Computed values

## B6P2AsSb3 [P3m1]
r2SCAN results
density: 5.159 g cm⁻³
mean NN distance: 2.082 Å
lattice constant a: 3.486 Å
unit-cell parameter c: 17.35 Å
average distance from the B site to its 4 nearest neighbors: 2.148 Å

## tetragonal Zn₄MnSe₄Te [#82]
HSE06 results
density: 5.081 g cm⁻³
mean NN distance: 2.499 Å
lattice constant a: 9.221 Å
unit-cell parameter c: 5.842 Å
average distance from the Zn site to its 4 nearest neighbors: 2.518 Å

## rhombohedral TiNb₂Ru₄Al [#166], R-3m atomic arrangement with 50% mixed pairs
r2SCAN results
density: 9.312 g cm⁻³
mean NN distance: 2.636 Å
lattice constant a: 4.366 Å
unit-cell parameter c: 43.10 Å

## Sc2MnCuCd4 [Amm2]
PBEsol results
density: 7.308 g cm⁻³
mean NN distance: 2.750 Å
lattice constant a: 8.888 Å
b lattice parameter: 3.239 Å
unit-cell parameter c: 10.39 Å
average distance from the Cd site to its 12 nearest neighbors: 3.007 Å

## monoclinic Ir₆Cu₃AlIn₂ [#12]
PBEsol results
density: 15.53 g cm⁻³
mean NN distance: 2.625 Å
lattice constant a: 9.218 Å
b lattice parameter: 5.578 Å
unit-cell parameter c: 6.673 Å
conventional unit cell angle β: 93.98 °

## LiSe [Cmce]
HSE06 results
density: 3.623 g cm⁻³
mean NN distance: 2.512 Å
lattice constant a: 7.492 Å
b lattice parameter: 7.296 Å
unit-cell parameter c: 5.763 Å
first-shell ⟨d⟩ at the Se site: 2.411 Å

## Ca8Mg6AlCd [Cmmm]
r2SCAN results
density: 2.101 g cm⁻³
mean NN distance: 3.354 Å
lattice constant a: 7.750 Å
b lattice parameter: 15.72 Å
unit-cell parameter c: 7.858 Å
average distance from the Mg site to its 8 nearest neighbors: 3.402 Å

## orthorhombic BAl₃N₂As₂ [#35]
r2SCAN results
density: 4.074 g cm⁻³
mean NN distance: 1.875 Å
lattice constant a: 6.122 Å
b lattice parameter: 7.154 Å
unit-cell parameter c: 5.018 Å
first-shell ⟨d⟩ at the N site: 1.564 Å